Calculated properties

When tetragonal CaPdH$_2$ (P4/mmm, no. 123) is calculated with phonons alone in PBEsol, at 300 K, the mean free path of electrons at 300 K is 17.0 nm.
When trigonal CsCuMgTe$_2$ (P3m1, no. 156) is calculated with DFT-HSE06, the calculated least direct gap is 1.77 eV.
When tetragonal Li$_2$BaGeSe$_4$ (I-42m, no. 121) is calculated with r²SCAN+rVV10, the net moment is 0.00 μB per atom.
We ran DFT-PBEsol on hexagonal SrNiAsH$_2$ (P-6m2, no. 187) and found that its resistivity at 300 K of a square wire 8 nm wide is 33.2 μΩ cm.